(11-22) Ag2SmZn3 surface (P6/mmm)
functional: DFT (r2SCAN)
work function: 3.96 eV

(110) BErNiRh2 surface (P4/mmm), nonmagnetic calculation
functional: DFT (r2SCAN)
work function: 3.67 eV

(010) P2PrPt8 surface (C2/m)
functional: DFT (r2SCAN)
work function: 4.73 eV

(010) orthorhombic Ge5Y3 surface
functional: DFT (r2SCAN)
work function: 3.96 eV

Ta6Mo5Ir (Immm), (123) surface
functional: DFT (r2SCAN)
work function: 4.62 eV

(100) ordered TiGe0.5Si0.5 surface (P21/m)
functional: DFT (r2SCAN)
work function: 3.93 eV

(110) inverse perovskite AlCSc3 surface
functional: DFT (r2SCAN)
work function: 2.46 eV

(013) NiRh2 surface (Immm)
functional: DFT (r2SCAN)
work function: 5.00 eV

GeMoO4 (C2/m), (001) surface
functional: DFT (r2SCAN)
work function: 5.15 eV

Li4MgAu (P6/mmm), (10-10) surface
functional: DFT (r2SCAN)
work function: 3.06 eV

(001) OScTi surface (P4/nmm)
functional: DFT (r2SCAN)
work function: 1.59 eV

(10-11) Co3Y surface (R-3m)
functional: DFT (r2SCAN)
work function: 2.87 eV

(110) GaIrSc2 surface (P4/mmm)
functional: DFT (r2SCAN)
work function: 4.00 eV

(0001) SSb surface (P-3m1)
functional: r2SCAN+rVV10
work function: 5.11 eV

Ce5Hf2O12 (C2/m), (10-1) surface
functional: DFT (r2SCAN)
work function: 2.22 eV

CaNiIn3 (Pnma), (001) surface, no spin
functional: DFT (r2SCAN)
work function: 2.66 eV

(100) Be4IrV surface (F-43m)
functional: DFT (PBEsol)
work function: 4.31 eV

(01-18) AlMg2Pd4Sn surface (R-3m)
functional: DFT (r2SCAN)
work function: 4.33 eV

beta-MgPd3 (Pm-3m), (111) surface
functional: DFT (r2SCAN)
work function: 4.60 eV

(301) Ag5Zn4 surface (I4/mmm)
functional: DFT (r2SCAN)
work function: 4.62 eV

(01-18) AsSc4Se3 surface (R-3m)
functional: DFT (r2SCAN)
work function: 3.17 eV

(10-17) SiTeY2 surface (R-3m)
functional: DFT (r2SCAN)
work function: 4.24 eV

(001) Mo8NbW2 surface (C2/m)
functional: DFT (r2SCAN)
work function: 3.72 eV

(103) La4OZn2 surface (I4/mmm)
functional: r2SCAN+rVV10
work function: 2.56 eV

(310) Co7Fe3 surface (C2/m)
functional: DFT (r2SCAN)
work function: 4.46 eV

(11-20) LiRh4Sc3 surface (R-3m)
functional: DFT (r2SCAN)
work function: 3.89 eV

Pt2In (I41/amd), (116) surface
functional: DFT (r2SCAN)
work function: 4.77 eV

(10-10) D019 InTi3 surface
functional: DFT (r2SCAN)
work function: 4.22 eV

(201) AlNi4Zr5 surface (P4/m), nonmagnetic calculation
functional: DFT (r2SCAN)
work function: 3.84 eV

(100) SSc6Te2 surface (P21/c)
functional: DFT (r2SCAN)
work function: 3.21 eV

Ba3ScTe5 (P63/mcm), (10-10) surface
functional: r2SCAN+rVV10
work function: 2.47 eV

(011) Hg8Pb3 surface (P-1)
functional: DFT (r2SCAN)
work function: 4.12 eV